First-principles data

Q: What does GGA-PBEsol give for Zn2HfSiO6 [R3]?
A: The electron band mass is 0.35 mₑ.

Task: estimate the GGA-PBEsol result for In4SiGeS10 [P1].
Answer: electron band mass 0.28 mₑ

Q: What does GGA-PBEsol give for GaAl2As3 [P3m1]?
A: The electron band mass is 0.08 mₑ.

Q: What does r²SCAN give for SrPb3Ti4O12 [Amm2] (remark: doubtful)?
A: The electron band mass is 0.82 mₑ.

Q: What does r2SCAN+D3(BJ) give for ZrP2O6H2 [P-3m1] (+1.6% biaxial strain in the (0001) plane)?
A: The electron band mass is 0.96 mₑ.

Q: What does WC give for Bi2CuAgO4 [P-6m2]?
A: The electron band mass is 0.41 mₑ.

Q: What does HSE give for α-sodium monouranate (strained +3% in shear between [010] and [100]) (remark: doubtful)?
A: The electron band mass is 7.26 mₑ.

Task: estimate the GGA-PBEsol result for CsRb3Pd2H8 [P-4] (P = 1 GPa).
Answer: electron band mass 1.04 mₑ

Q: What does r²SCAN give for NaAgI6 [P-1] ((001) biaxial strain, ε_∥ = +1.5%, ε_⊥ = 0)?
A: The electron band mass is 1.15 mₑ.

Q: What does TASK give for C5FeO5 [C2/c] (P = 2 GPa)?
A: The electron band mass is 3.71 mₑ.

Task: estimate the r²SCAN result for eitelite Na2MgC2O6.
Answer: electron band mass 1.22 mₑ

Q: What does r²SCAN give for lead thiosilicate (Pb2SiS4) [Ama2]?
A: The electron band mass is 0.95 mₑ.